Computed values

compound & space group & method & mean atomic volume [Å3/atom] \\
\hline
chalcopyrite As2MgSn & I-42d & PBEsol & 27.6 \\